Simulation summary

Al5Sc4Mg (101) (#123), 6.2 Å thin film by PBEsol -> surface energy 1.5 J/m2
TaZr2Ge6 (001) (#21), 6.9 Å thin film by r²SCAN -> surface energy 1.6 J/m2
ZnMgSe2 (010) (#26), 14.2 Å thin film by MS0 (remark: doubtful: it includes the strain energy of another functional's geometry) -> surface energy 0.5 J/m2
Bi2ZnO4 (010) (#12), 6.8 Å thin film by BEEF-vdW (remark: doubtful: it includes the strain energy of another functional's geometry) -> surface energy 0.5 J/m2
PdYBC (100) (#129), 9.3 Å thin film by PET-MAD-S 1.6 (machine-learned potential) -> surface energy 1.9 J/m2
ScZr4Cu (P4/mmm), (101) surface, 12.3 Å film by PBEsol -> surface energy 1.8 J/m2
Ta3WMo2 (P4/mmm), (101) surface, 9.1 Å film by EAM (force field) -> surface energy 2.6 J/m2
CuPt2Co2 (010) (#44), 5.4 Å thin film by PBEsol -> surface energy 2.3 J/m2